First-principles data

Q: What does r2SCAN+rVV10 give for KMn2PSe (I4mm, no. 107)?
A: The VB1–VB2 splitting at the VBM is 0.79 eV, the minimum CB to CB+1 separation ΔE_min around the CBM is 0.11 eV and the minimum energy spacing between the highest and second-highest valence bands near the band edge is 0.35 eV.